DFT results

Calculations on the H-Al pair (H_i–Al_Si) in zircon-type ZrSiO4 (charge 0, C1 symmetry, local vibrational mode: the 2nd highest of 4, a bend or wag of H across its bond to O) with r2SCAN (remark: may lie within the host's longitudinal optical band) yield a fraction of the mode's kinetic energy localized on the defect's H atom of 0.89, a normalized kinetic energy distribution (KED) weight in the mode for a neighboring O atom 0.98 Å away from the defect's H of 0.04 and an angle between the c axis and the displacement of the defect H atom of 74 degrees. Calculations on P on the Ge site (P_Ge) in zinc-blende SiGe (an ordered alloy, charge +1, Td symmetry, local vibrational mode: the 2nd highest of 2, degenerate, in a phonon gap) with r2SCAN yield a fraction of the mode's kinetic energy localized on the defect's P atom of 0.19, a squared amplitude of the normalized mass-weighted eigenvector on a nearby Ge atom (larger value of 2 such atoms) of 0.07, a normalised kinetic energy distribution (KED) weight of the Ge atom contributing less to the mode out of 2 nearby of 0.07, a squared amplitude of the normalized mass-weighted eigenvector on a Si atom 2.36 Å from the defect P, largest of 3 such values of 0.07, a kinetic energy fraction of the mode localized on the 2nd largest contributor of the 3 Si neighbors at 2.36 Å from the defect P of 0.03 and a 3rd largest fractional contribution to the mode kinetic energy among the 3 Si neighbors 2.36 Å away from the P of the defect of 0.02. With r2SCAN, we obtain for the N-Al pair (N_O–Al_La) in A-type La2O3 (charge -1, at a 4-fold site of O, C1 but nearly Cs symmetry, local vibrational mode: the 3rd highest of 4) a fraction of the mode's kinetic energy localized on the defect's Al atom of 0.38, a fraction of the mode's kinetic energy on an O atom 1.82 Å from the defect's Al (larger fraction of 2 such atoms) of 0.35, a mode kinetic energy fraction on O at 1.82 Å from the defect Al atom (lower value of 2 such neighbors) of 0.14 and an angle between the c axis and the displacement of the defect Al atom of 86 degrees. Calculations on the vacancy-Si pair (V_Ga–Si_Ga) in GaN (charge -2, C1 symmetry, local vibrational mode: the 4th highest of 6 found about its light atoms, in a phonon gap) with r2SCAN (remark: the defect has a further local mode, which wasn't calculated) yield a normalized kinetic energy distribution (KED) weight in the mode for a neighboring N atom 1.69 Å away from the defect's Si of 0.33, a fraction of the mode's kinetic energy localized on the defect's Si atom of 0.22, a normalized kinetic energy distribution (KED) weight in the mode for a neighboring N atom 1.80 Å away from the defect's Si of 0.10, a normalized kinetic energy distribution (KED) weight in the mode for a neighboring N atom 1.79 Å away from the defect's Si of 0.08, a squared amplitude of the normalized mass-weighted eigenvector on a nearby Ga atom (larger value of 2 such atoms) of 0.08 and a normalised kinetic energy distribution (KED) weight of the Ga atom contributing less to the mode out of 2 nearby of 0.08. Calculations on the Al-Al pair (Al_Y–Al_Y) in C-type Y2O3 (charge 0, C1 symmetry, local vibrational mode: the 3rd highest of 3, mostly of atoms other than the defect's Al and Al) with r2SCAN (remark: the structure may be metastable in r2SCAN; may lie within the host's longitudinal optical band) yield a fraction of the mode's kinetic energy on an O atom 1.85 Å from the defect's Al (larger fraction of 2 such atoms) of 0.32, a normalized kinetic energy distribution (KED) weight in the mode for a neighboring O atom 1.86 Å away from the defect's Al of 0.18, a normalized kinetic energy distribution (KED) weight in the mode for a neighboring O atom 1.82 Å away from the defect's Al of 0.06, a fraction of the mode's kinetic energy on the defect Al atom that is farther from its nearest O of 0.05, a normalized kinetic energy distribution (KED) weight in the mode for a neighboring O atom 2.04 Å away from the defect's Al of 0.04 and a mode KE fraction on one nearby O of 0.04. Calculations on the P-B pair (P_Ge–B_Ge) in Ge (at the measured lattice, charge 0, C3v symmetry, local vibrational mode: the highest of 4, 2-fold degenerate) with r2SCAN yield a fraction of the mode's kinetic energy localized on the defect's B atom of 0.92 and a fraction of the mode's kinetic energy localized on the defect's P atom of 0.03. Calculations on B on Si's site next to Sc on Si's site in 4H-SiC (space group P63mc) (4H polytype, charge -1, Cs symmetry, local vibrational mode: the 4th highest of 4, mostly of atoms other than the defect's B, in a phonon gap) with r2SCAN yield a mode KE fraction on one C (1.69 Å from defect B) of 0.30, a mode KE fraction on one C (1.84 Å from defect B) of 0.18, a mode KE fraction on one nearby C of 0.16 and a fraction of the mode's kinetic energy localized on the defect's B atom of 0.07. Calculations on the Sc-C pair (Sc_Hf–C_O) in monoclinic HfO2 (charge 0, at a 3-fold site of O, C1 symmetry, local vibrational mode: the only one, mainly a stretch of O-C) with r2SCAN yield a fraction of the mode's kinetic energy localized on the defect's C atom of 0.67 and a normalized kinetic energy distribution (KED) weight in the mode for a neighboring O atom 1.40 Å away from the defect's C of 0.32. With r2SCAN, we obtain for the Y-B pair (Y_Al–B_Al) in AlN (charge +1, Cs symmetry, local vibrational mode: the 2nd highest of 2) a fraction of the mode's kinetic energy localized on the defect's B atom of 0.56, a fraction of the mode's kinetic energy on an N atom 1.53 Å from the defect's B (larger fraction of 2 such atoms) of 0.12, a mode kinetic energy fraction on N at 1.53 Å from the defect B atom (lower value of 2 such neighbors) of 0.11, a normalized kinetic energy distribution (KED) weight in the mode for a neighboring N atom 1.46 Å away from the defect's B of 0.03 and an angle between the c axis and the displacement of the defect B atom of 89 degrees. Calculations on Cd on In's site next to interstitial H in zinc-blende InP (space group F-43m) (charge 0, C3v symmetry, local vibrational mode: the 2nd highest of 3 found about its light atoms, a bend or wag of H across its bond to P, 2-fold degenerate) with r2SCAN yield a fraction of the mode's kinetic energy localized on the defect's H atom of 0.83 and a mode KE fraction on one P (1.41 Å from defect H) of 0.14. With r2SCAN, we obtain for the Si-Hf pair (Si_Ge–Hf_Ge) in α-quartz GeO2 (charge 0, C1 symmetry, local vibrational mode: the 7th highest of 9, in a phonon gap) a normalized kinetic energy distribution (KED) weight in the mode for a neighboring O atom 1.62 Å away from the defect's Si of 0.21, a normalized kinetic energy distribution (KED) weight in the mode for a neighboring O atom 1.61 Å away from the defect's Si of 0.18, a fraction of the mode's kinetic energy localized on the defect's Si atom of 0.18, a normalized kinetic energy distribution (KED) weight in the mode for a neighboring O atom 1.63 Å away from the defect's Si of 0.13, a normalized kinetic energy distribution (KED) weight in the mode for a neighboring O atom 1.64 Å away from the defect's Si of 0.12 and a squared amplitude of the normalized mass-weighted eigenvector on a nearby Ge atom (larger value of 2 such atoms) of 0.03.